First-principles data

| formula | symmetry | case | theory | remark | result | lab value |
|---|---|---|---|---|---|---|
| YAlSi | Cmcm | Al$_\text{Y}^{×}$, 36-atom simulation cell, with respect to the elemental phases | PBE | doubtful: it includes the strain energy of another functional's geometry | energy of formation 3.00 eV | - |
| HfTaTe$_{4}$ | P2/m | - | MS2 | - | density of electronic states g(E) within roughly 0.4 eV on either side of the Fermi level 0.494 states/eV per atom | - |
| α-aluminium trifluoride | - | Ga$_\text{Al}$, 1 out of 8 | PBEsol | - | computed largest E$_{g}$ near the Fermi energy 6.958 eV; computed energy gap between occupied and unoccupied states 6.958 eV | undoped AlF3 (R-3c): band gap = 11.0 eV (approximate value) |
| (010) BaZn$_{2}$As$_{2}$ surface | Pnma | 8.4 Å slab | revPBE+D3(BJ) | doubtful: it includes the strain energy of another functional's geometry | γ$_{surf}$ 0.99 J/m² | - |
| GeSb$_{2}$SeTe$_{3}$ | R3m | nanosheet, 1 layer thick | r2SCAN+SOC | - | computed E$_{g}$ 0.44 eV | - |
| NaCdP | P6$_{3}$mc | P$_\text{i}^{×}$, 24-atom simulation cell, with respect to the elemental phases | PBEsol+D3 | doubtful: it includes the strain energy of another functional's geometry | energy of formation 0.90 eV | - |
| (010) Ag$_{3}$In$_{2}$BiO$_{6}$ surface | C2/m | 15.3 Å slab | PBEsol0 | - | CBM depth below vacuum 2.75 eV | - |
| (100) ordered GaSe$_{0.5}$S$_{0.5}$ surface | Pmn2$_{1}$ | 3.7 Å slab | HSE06@PBE | - | CBM depth below vacuum 4.44 eV | - |